reaction Al(N(CH3)2)3* → Al(N(CH3)2)2* + N(CH3)2* on Al-terminated RuAl(100) precovered with 3.1 N(CH3)2 per nm², 1.61 nm² cell | harmonic transition-state theory on r2SCAN+rVV10//rev-vdW-DF2 (remark: the same calculation in rev-vdW-DF2 missed its lab check on clean surfaces' barriers; the layer rearranges into a higher form than its reference, and a lower one may exist; the search may have missed a lower arrangement of the layer; may be too fast, as any rise to the separated fragments isn't counted) | log10 of the forward rate constant in s⁻¹ (200 °C): 2.9 | log10 of the forward rate constant in s⁻¹ (300 °C): 4.7 | log10 of the forward rate constant in s⁻¹ (400 °C): 5.9
dissociation of adsorbed cyclo[CCCH2CHCCHCH2CH] into cyclo[CCCHCH2CHCCHCH]* and H* on Pt(111) | harmonic transition-state theory on rev-vdW-DF2 (remark: this method missed its lab check on barriers) | log10 of the forward rate constant in s⁻¹ (200 °C): 3.8 | log10 of the forward rate constant in s⁻¹ (300 °C): 5.5 | log10 of the forward rate constant in s⁻¹ (400 °C): 6.7 | log10 of the backward rate constant in s⁻¹ (300 °C, per site at unit coverages): 4.7